Simulation summary

Sr3SnHfTiO9 in Amm2
functional: r2SCAN meta-GGA
remark: doubtful: it includes the strain energy of another functional's geometry
alloy formation enthalpy from the Cmmm parent compounds Sr3SnTi2O9 and Sr3SnHf2O9: 3.308 meV/atom